Simulation summary

DFT-PBEsol predicts that AuCo3In4 [P3m1] has an electronic density of states near the Fermi level (within about 0.2 eV) of 0.891 states/eV per atom, a spin polarization around the Fermi energy of -54.72 % and a largest local magnetic moment (spin contribution) of 1.652 μB.